First-principles data

Task: estimate the optPBE-vdW result for Cs$_{4}$Ca$_{4}$SbPAs$_{2}$ [I4mm].
Answer: mixing enthalpy with respect to P4mm Cs$_{2}$Ca$_{2}$PAs and P4mm Cs$_{2}$Ca$_{2}$SbAs 1.818 meV per atom